Calculations on the attack of HF(aq) that breaks the Si–N bond of Si(NH2)2F-NHSiH3 (a cluster representing silicon nitride) (associative attack at 1 molar etchant, with 2 more water molecules included explicitly) with ωB97M-V/SMD//B3LYP-D4 (remark: this method missed its lab check; the vibrations don't confirm a saddle) yield a free energy of TS5 (Si-N bond breaking) at 25 °C with respect to the separated reactants of -35.4 kJ mol⁻¹.
Calculations on the band of the Si-N stretch of NH2 bonded to Si (mixed with the motion of the slab's own bonds; 3 modes per cell) on β-Si3N4(10-10) with 4.5 NH2/nm² and 4.5 NH/nm² (lateral cell size 1.3 nm²) with r2SCAN+rVV10 (remark: such values missed their lab check in r2SCAN+rVV10) yield a harmonic wavenumber of the lowest mode in the band of 846 cm⁻¹ and a maximum harmonic wavenumber among the band's modes of 866 cm⁻¹.
Calculations on an isolated system of one neutral boron atom and one neutral antimony atom (energies in the center-of-mass system, collision at zero impact parameter, lowest state found) with scalar-relativistic r2SCAN (remark: not checked against measurements) yield an internuclear separation at closest approach for E = 1000 eV of 0.4025 Å and an internuclear separation at closest approach for E = 3000 eV of 0.2544 Å.
Calculations on electron-impact ion-pair formation from gas-phase GeF3I giving I⁺ and GeF3⁻ with r2SCAN-D4//ωB97X-D3(BJ) (remark: not checked against measurements) yield a thermochemical reaction threshold ΔE(0 K) of 9.46 eV.
With ωB97M-V//ωB97X-D3(BJ), we obtain for gaseous BH3(AsH3) (name: (arsine)trihydridoboron) (remark: not checked against measurements) a vertical IE of 11.11 eV, an IE_ad of 9.53 eV, an EA (adiabatic, anion made up of loosely associated fragments) of 0.45 eV and a vertical detachment energy of the anion (weakly bound fragments) of 2.68 eV.
Calculations on an O atom (bonded to C, and to Hf of the surface) of intact adsorbed acetic acid on fluorinated (-111) surface of monoclinic HfO2 with 18.3 F atoms per nm² (θ = 0.76 nm⁻²) with r2SCAN on r2SCAN+rVV10 geometries (remark: the surface is metastable, as it has a lower form; a bond of the surface opens) yield an initial-state Bader charge of O (no core hole) of -1.26 e, a q_Bader(O) with the core hole (hole charge included) of -0.72 e and an adsorbate Bader electron gain in the core-hole state (overstates charge transfer) of 0.16.
With harmonic transition-state theory on r2SCAN+rVV10//rev-vdW-DF2, we obtain for the reaction Ti(NH)I4* → Ti(NH)I3* + I* on N/Ti-terminated TiN(100) (remark: the same calculation in rev-vdW-DF2 missed its lab check on barriers; the barrier may be too low, as DFT didn't follow the whole path) a 200 °C forward rate constant, log10(k/s⁻¹) of 9.5, a 300 °C forward rate constant, log10(k/s⁻¹) of 10.0, a 400 °C forward rate constant, log10(k/s⁻¹) of 10.3 and a log10(k_rev/s⁻¹) at 300 °C, per site at unit coverages of -0.9.
With ωB97M-V/SMD//B3LYP-D4, we obtain for the first transition state in the aqueous cleavage of the Ge-N bond of Ge(OH)3-NH2 (a cluster model of the oxidised surface of a nitride of Ge) by OH⁻ (3 further explicit waters, etchant at 1 mol/L, associative path; at this point: Ge-O forms and H transfer) a Wiberg index of the scissile Ge–N bond to the leaving group of 0.78, an intrinsic atomic orbital (IAO) charge on the Ge center of 1.67 e, an IAO partial charge of the leaving nitrogen atom of -0.96 e and a Wiberg bond index of the forming Ge–O bond of 0.28.